{"compound": "aqueous cleavage of the Si-O bond of Si(OH)F2-OH by HO2⁻ (keeping its O-O bond)", "system": "3 extra explicit H2O, [etchant] = 1 M, associative pathway", "method": "LC-ωPBE-D3(BJ)/SMD//B3LYP-D4", "remark": "this method missed its lab check; the change with temperature is unreliable", "lg(k/s⁻¹) per bond from Eyring theory at 80 °C and c(etchant) = 1 mol/L": -1.2}